First-principles data

LaSiGeTaO8 (I-4m2), (100) surface, 3.5 Å film by PBE => electron affinity χ 4.69 eV
strontium palladium zinc silicide (SrPdZnSi2) (I-4m2, no. 119) by PBE => DOS within ~0.2 eV of E_F 0.322 states/eV per atom
PtCuAl4 (P4/mmm), neutral H interstitial, 24-atom cell, from the pure elements by r2SCAN+rVV10 (remark: doubtful: it includes the strain energy of another functional's geometry) => formation enthalpy 0.43 eV
thorium scandium arsenide (ThSc3As4) (Pm-3m, no. 221), neutral thorium vacancy (V_Th), 32-atom cell, from the pure elements by MS2 (remark: doubtful: it includes the strain energy of another functional's geometry) => formation enthalpy 4.20 eV
ferroelectric TaLiO3(11-20) surface, 7.8 Å film by WC (remark: doubtful: it includes the strain energy of another functional's geometry) => surface formation energy 1.53 J m-2
PtSnS2Se2 (Pm, no. 6), nanosheet, 2 layers by PBE+D3(BJ) (remark: doubtful) => electron affinity χ 5.14 eV
scandium aluminum indium nitride (Sc4AlInN6) (C2/m, no. 12) by BLYP => formation enthalpy -1.58 eV/atom
NbMoS2Se2 (P3m1), neutral Se vacancy (site 1 of 4), 36-atom cell, from the pure elements by PET-OMAD-S (machine-learned potential) (remark: doubtful: it includes the strain energy of another functional's geometry) => formation enthalpy 3.14 eV